First-principles data

Formula, Case, Method, Remark, Fermi-contact hyperfine coupling a for silicon-29 [MHz], Anisotropic ²⁹Si hyperfine constant b (A∥ = a + 2b) [MHz]
c-Si, "(Zn_Si–Se_Si) defect complex, charge +1, spin 1/2, about Cs symmetry, nucleus: Si with 4 Si at 2.35 to 2.37 Å, 2.35 Å from the atom with the most spin, mean of 2 alike", HSE, probably depends on the cell's size; the isotropic part lacks core polarization, -5.43, -5.26